Simulation summary

Sc3Ag2CsSe6 (#12)
functional: r²SCAN+rVV10
V/N: 25.7 Å³ per atom